ordered W0.75Mo0.25Te2 in P-6m2, #187
functional: HSE06@PBE
theoretical bandgap: 1.18 eV